According to HSE06@PBE, smithsonite (ZnCO3) (space group No. 167) has a theoretical smallest direct gap of 6.856 eV. According to LDA, CdZnTe2 (space group P-4m2) has a theoretical smallest direct gap of 0.904 eV.